We ran rev-vdW-DF2 on O3 adsorbed on the MeCp-precovered Rh(211) surface (1.7 MeCp/nm²) (surface cell area 1.78 nm²) (remark: this method missed its lab check on clean surfaces; an adsorbed state may be short-lived; it may split as it lands; the layer has a lower arrangement that the search missed) and found that its adsorption energy (negative if bound) is -3.32 eV. We ran optB88-vdW//rev-vdW-DF2 on atomic Cl on Si-terminated tetragonal WSi2(112) with 4.8 Cl per nm² preadsorbed (surface cell area 1.24 nm²) (remark: the same calculation in rev-vdW-DF2 missed its lab check on clean surfaces; the surface itself rearranges) and found that its adsorption energy (negative if bound) is -3.07 eV and its change in adsorption energy from the clean surface (positive if weaker) is 0.73 eV. When O3 on a (2×2)-O overlayer at fcc hollows on Pt(111), θ_O = 1/4 ML (adsorbed without dissociation, 0.94/nm²) is calculated with r2SCAN+rVV10 (remark: not checked against measurements; at best metastable, as a reacted form is lower in r2SCAN+rVV10; a bond of the surface opens), the adsorption energy (negative if bound) is -1.69 eV. We ran r2SCAN+rVV10//rev-vdW-DF2 on adsorbed CH3 on Al-terminated Al3Ta(110) carrying 17.9 pre-adsorbed Ta per nm² (surface cell area 1.4 nm²) (remark: the same calculation in rev-vdW-DF2 missed its lab check on clean surfaces) and found that its adsorption energy (negative if bound) is -3.21 eV and its change in adsorption energy from the clean surface (positive if weaker) is -1.27 eV. We ran r2SCAN+rVV10//rev-vdW-DF2 on SiH2I2 on the CH3-modified NbSi2(10-12) slab (silicon termination, initial CH3 surface density 7.8 per nm²) (surface cell area 1.53 nm²) (remark: the same calculation in rev-vdW-DF2 missed its lab check on clean surfaces; the surface itself rearranges; an adsorbed state may be short-lived; it may split as it lands; may include a further rebuilding of the surface) and found that its adsorption energy (negative if bound) is -0.38 eV. We ran r2SCAN+rVV10//rev-vdW-DF2 on Al(CH3CH(CH2)CH3)2(dmap) adsorbed on Al/Cu-terminated η2-CuAl(001) (axes b < c < a) (dmap: 1-dimethylamino-2-propoxide) (remark: the same calculation in rev-vdW-DF2 missed its lab check) and found that its adsorption energy (negative if bound) is -2.52 eV and its formation energy (against Al(s), CH4(g), H2O(g), NH3(g) and H2(g)) is 6.68 eV. We ran ωB97M-V//r2SCAN+rVV10 on O2 on GaAs(110) with OH on all top Ga sites and H on all top As sites, one per site (adsorbed without dissociation, 0.74/nm²) (remark: not checked against measurements; the surface is metastable, as it has a lower form; a bond of the surface opens) and found that its adsorption energy (negative if bound) is -0.69 eV. We ran RPBE//rev-vdW-DF2 on adsorbed HF on Al-terminated RuAl(100) carrying 14.9 pre-adsorbed F per nm² (surface cell area 1.07 nm²) (remark: the same calculation in rev-vdW-DF2 missed its lab check on clean surfaces; the surface itself rearranges) and found that its adsorption energy (negative if bound) is -0.17 eV. We ran rev-vdW-DF2//r2SCAN+rVV10 on Si(OEt)4 adsorbed on fluorinated bixbyite Y2O3(111), with 3.1 bridging F per nm² (adsorbed without dissociation, 0.52/nm²) (remark: not checked against measurements) and found that its adsorption energy (negative if bound) is -2.12 eV. When W(NtBu)2(NMe2)2 adsorbed on fluorinated wurtzite ZnO(10-10), with 11.9 F per nm² (coverage 0.50 per nm², intact) is calculated with ωB97M-V//r2SCAN+rVV10 (remark: not checked against measurements; the surface is metastable, as it has a lower form; a bond of the surface opens), the adsorption energy (negative if bound) is -2.41 eV. When iPrOH adsorbed on chlorinated rutile TiO2(110), with 2.6 terminal Cl and 2.6 bridging Cl per nm² (adsorbed without dissociation, 0.87/nm²) is calculated with ωB97M-V//r2SCAN+rVV10 (remark: not checked against measurements; depends on the slab's thickness), the adsorption energy (negative if bound) is -1.72 eV. We ran HSE06-D3//r2SCAN+rVV10 on aniline adsorbed on fluorinated monoclinic ZrO2(001), with 7.5 bridging F per nm² (adsorbed without dissociation, 0.93/nm²) (remark: not checked against measurements) and found that its adsorption energy (negative if bound) is -1.60 eV. We ran rev-vdW-DF2 on HCl* on CsCl-structured RuSi(110), Ru/Si-terminated, precovered with 6.2 P nm⁻² (surface cell area 0.97 nm²) (remark: this method missed its lab check on clean surfaces) and found that its adsorption energy (negative if bound) is -0.27 eV. We ran vdW-DF2 on C₅H₅N on bare Ag(111) (adsorbed without dissociation, 0.87/nm²) (remark: the same calculation in r2SCAN+rVV10 missed its lab check) and found that its adsorption energy (negative if bound) is -0.51 eV. We ran optB88-vdW//rev-vdW-DF2 on MoI4 adsorbed on Mo(110) precovered with 10.7 NH per nm² (1.12 nm² cell) (remark: the same calculation in rev-vdW-DF2 missed its lab check on clean surfaces; the layer rearranges into a higher form than its reference, and a lower one may exist) and found that its adsorption energy (negative if bound) is -2.72 eV. When EtSH adsorbed on fluorinated MgO(111), with 13.1 bridging F per nm² (coverage 1.09 per nm², intact) is calculated with rev-vdW-DF2//r2SCAN+rVV10 (remark: not checked against measurements), the adsorption energy (negative if bound) is -0.22 eV. We ran r2SCAN+rVV10 on acetic acid adsorbed on bare Nb(110) (coverage 0.81 per nm², intact) (remark: this method missed its lab check; at best metastable, as a reacted form is lower in r2SCAN+rVV10) and found that its adsorption energy (negative if bound) is -2.54 eV. When MeOH adsorbed on a free monolayer of MoSe2 (adsorbed without dissociation, 0.66/nm²) is calculated with HSE06-D3//r2SCAN+rVV10 (remark: not checked against measurements), the adsorption energy (negative if bound) is -0.28 eV. We ran RPBE-D3//r2SCAN+rVV10 on acetic acid adsorbed on Ge(110), with one H on each top Ge atom (adsorbed without dissociation, 0.74/nm²) (remark: not checked against measurements) and found that its adsorption energy (negative if bound) is -0.24 eV. We ran r2SCAN+rVV10//rev-vdW-DF2 on H2O(ads) on (Al,Rh)-terminated RhAl(110) with O preadsorbed at 8.9 nm⁻² (surface cell area 1.01 nm²) (remark: the same calculation in rev-vdW-DF2 missed its lab check on clean surfaces; the surface itself rearranges; may include a further rebuilding of the surface) and found that its adsorption energy (negative if bound) is -1.42 eV and its change in adsorption energy from the clean surface (positive if weaker) is -0.83 eV. When SiI3CH3 adsorbed on Si/Ti-terminated C54-TiSi2(131) (axes a < b < c) is calculated with RPBE//rev-vdW-DF2 (remark: the same calculation in rev-vdW-DF2 missed its lab check; an adsorbate has partly split; some starts fell apart, so it may be short-lived), the adsorption energy (negative if bound) is -0.90 eV and the formation energy (against CH4(g), SiH4(g), HI(g) and H2(g)) is -2.49 eV. When iPrOH adsorbed on Si(111), with one Cl on each top Si atom (coverage 0.87 per nm², intact) is calculated with r2SCAN+rVV10 (remark: not checked against measurements), the adsorption energy (negative if bound) is -0.27 eV. When CoH(PF3)4 adsorbed on Co/Si-terminated CoSi(100) precovered with 10.2 H per nm² (1.56 nm² cell) is calculated with optB88-vdW//rev-vdW-DF2 (remark: the same calculation in rev-vdW-DF2 missed its lab check on clean surfaces), the adsorption energy (negative if bound) is -0.80 eV and the change in adsorption energy from the clean surface (positive if weaker) is 0.15 eV. When Ni(EtCp)2 adsorbed on Al/Ni-terminated NiAl(110) precovered with 1.8 CH3CH(CH2)CH3 per nm² (surface cell area 1.64 nm²) is calculated with RPBE//rev-vdW-DF2 (remark: the same calculation in rev-vdW-DF2 missed its lab check on clean surfaces), the adsorption energy (negative if bound) is 0.29 eV. We ran HSE06-D3//r2SCAN+rVV10 on ZrCl4 on fluorinated rutile GeO2(110) (5.6 terminal F and 5.6 bridging F per nm²) (adsorbed without dissociation, 0.93/nm²) (remark: not checked against measurements; depends on the slab's thickness) and found that its adsorption energy (negative if bound) is -0.67 eV. We ran r2SCAN+rVV10//rev-vdW-DF2 on MoF4/Mo3Si(110) (Si-terminated, Si precoverage 17.7 nm⁻²) (surface cell area 1.35 nm²) (remark: the same calculation in rev-vdW-DF2 missed its lab check on clean surfaces; the surface itself rearranges; the search may have missed a lower arrangement of the layer) and found that its adsorption energy (negative if bound) is -2.02 eV. We ran r2SCAN+rVV10//rev-vdW-DF2 on Ru(acac)3 adsorbed on Ru(0001) precovered with 5.0 CH3 per nm² (1.59 nm² cell, acac: acetylacetonate) (remark: the same calculation in rev-vdW-DF2 missed its lab check on clean surfaces) and found that its adsorption energy (negative if bound) is -1.63 eV and its change in adsorption energy from the clean surface (positive if weaker) is 2.17 eV. We ran r2SCAN+rVV10//rev-vdW-DF2 on the N,N'-dimethylacetamidinate complex Al(Me-amd)(CH3)2 adsorbed on the Al-terminated (10-11) surface of Ni2Al3 (Me-amd: N,N'-dimethylacetamidinate) (remark: the same calculation in rev-vdW-DF2 missed its lab check) and found that its adsorption energy (negative if bound) is -2.42 eV and its formation energy (against Al(s), CH4(g), NH3(g) and H2(g)) is 2.84 eV. We ran optB88-vdW//rev-vdW-DF2 on SiH2Cl2 adsorbed on Si-terminated CoSi2(111) precovered with 5.4 Co per nm² (1.12 nm² cell) (remark: the same calculation in rev-vdW-DF2 missed its lab check on clean surfaces; an adsorbed state may be short-lived; it may split as it lands) and found that its adsorption energy (negative if bound) is -2.27 eV. We ran r2SCAN+rVV10 on C2H4 adsorbed on W(110), with half a layer of O in threefold hollows (2×1) (coverage 0.88 per nm², intact) (remark: not checked against measurements) and found that its adsorption energy (negative if bound) is -1.48 eV. We ran r2SCAN+rVV10 on SiMe3Cl adsorbed on bare diamond(100), with symmetric dimers (2×1) (adsorbed without dissociation, 0.99/nm²) (remark: this method missed its lab check; a lower magnetic state wasn't used; at best metastable, as a reacted form is lower in r2SCAN+rVV10) and found that its adsorption energy (negative if bound) is -0.46 eV. When CHF3 on clean Si0.5Ge0.5(100)-p(2×2) with buckled dimers (adsorbed without dissociation, 0.82/nm²) is calculated with r2SCAN+rVV10 (remark: this method missed its lab check; one random arrangement of the alloy), the adsorption energy (negative if bound) is -0.27 eV.